- Rb2Ni(H2P2O7)2·2H2O [#2]: r2SCAN+U Ni local moment 1.75 μB
- Ca1 Cr1 O1 Te2 [#12]: r2SCAN meta-GGA ħω_p 1.83 eV, RMS Fermi velocity 2.97 ×10⁵ m/s, ρλ 51.7 ×10⁻¹⁶ Ω m², smallest principal plasma frequency 0.79 eV, max. plasma freq. 2.93 eV, product of resistivity and electron mean free path along the most favourable axis 23.3 ×10⁻¹⁶ Ω m²
- Ti2AlN [R3m]: r2SCAN meta-GGA compression modulus 166 GPa; vs lab value: Ti2AlN (MAX 211): bulk modulus = 169 GPa (anvil cell compression)
- BaHg(SeO4)2 [R-3]: r2SCAN meta-GGA average Bader charge of Ba 1.70 e, average Bader charge of Hg 1.28 e, average Bader charge of Se 2.91 e, average Bader charge of O -1.10 e